Simulation summary

Q: What does r²SCAN give for La5Re2O12 (#12)?
A: The volumetric mass density is 7.14 g/cm^3, the formation energy with respect to competing phases is 44 meV per atom and the cohesive energy is 6.70 eV per atom.

Task: estimate the r²SCAN result for Os2MnGe (#225).
Answer: volumetric mass density 15.61 g/cm^3, formation energy with respect to competing phases 60 meV per atom, cohesive energy 5.86 eV per atom and density of states at the Fermi energy 0.51 per eV per atom

Q: What does r²SCAN give for LiTlO2 (I41/amd)?
A: The volumetric mass density is 8.46 g/cm^3 and the cohesive energy is 3.57 eV per atom.

Task: estimate the r²SCAN result for Ca2N (#166).
Answer: volumetric mass density 2.17 g/cm^3, formation energy with respect to competing phases -80 meV per atom, cohesive energy 3.88 eV per atom and density of states at the Fermi energy 0.26 per eV per atom

Q: What does r²SCAN give for TiV4Al2C3 (R-3m)?
A: The volumetric mass density is 4.92 g/cm^3, the formation energy with respect to competing phases is -3 meV per atom, the cohesive energy is 6.01 eV per atom and the density of states at the Fermi energy is 0.44 per eV per atom.

Task: estimate the r²SCAN result for elpasolite K2LiInF6.
Answer: volumetric mass density 3.77 g/cm^3, formation energy with respect to competing phases -11 meV per atom and cohesive energy 4.13 eV per atom

Q: What does r²SCAN give for KPbNbTcO6 (#129)?
A: The volumetric mass density is 6.96 g/cm^3, the formation energy with respect to competing phases is -8 meV per atom and the cohesive energy is 5.49 eV per atom.

Task: estimate the r2SCAN+rVV10 result for YHBr (#166).
Answer: volumetric mass density 4.65 g/cm^3, cohesive energy 4.18 eV per atom and density of states at the Fermi energy 0.147 per eV per atom

Task: estimate the r²SCAN result for Sr2Rh (#140).
Answer: volumetric mass density 4.97 g/cm^3, cohesive energy 3.15 eV per atom and density of states at the Fermi energy 0.63 per eV per atom

Q: What does r2SCAN+rVV10 give for KLiBeTe2 (I-4m2)?
A: The volumetric mass density is 3.99 g/cm^3, the formation energy with respect to competing phases is 49 meV per atom and the cohesive energy is 3.18 eV per atom.

Task: estimate the r²SCAN result for SmIn6Ga (#123).
Answer: volumetric mass density 7.54 g/cm^3 and density of states at the Fermi energy 0.426 per eV per atom

Q: What does r2SCAN+U give for CsVMoBr6 (#156)?
A: The volumetric mass density is 3.84 g/cm^3.